Calculated properties

formula  symmetry  case  theory  result
Au6Ag2In (010)  C2/m, monoclinic  t_film = 4.2 Å  PET-OMAD-S (machine-learned potential)  surface energy per unit area 1.09 J m⁻²
Nb2Si  I4/mcm, tetragonal  -  TPSS  electronic DOS in a window of about ±0.4 eV centered on the Fermi energy 0.701 states/eV per atom
Ca2IrRhAl  Imm2, orthorhombic  -  r²SCAN  B_0 91 GPa
MgMo2Ni3  P4/mmm, tetragonal  -  r²SCAN  electronic DOS in a window of about ±0.4 eV centered on the Fermi energy 0.764 states/eV per atom